Simulation summary

Task: estimate the r2SCAN+rVV10 result for a Ru atom (bonded to 5 C, and to 4 Ru of the surface) of intact adsorbed (benzene)(1,3-cyclohexadiene)ruthenium on clean Ru(0001) (coverage 0.99 per nm²) (remark: partly dissociated, with a bond stretched by over 18%).
Answer: minimum Ru–C bond length 2.15 angstrom, distance from Ru to its farthest bonded C neighbor 2.33 angstrom, shortest bond length Ru-Ru (to the surface) 2.42 Å, longest bond length Ru-Ru (to the surface) 3.17 Å and vertical offset Δz from the highest non-H atom of the pre-adsorption surface 1.9 angstrom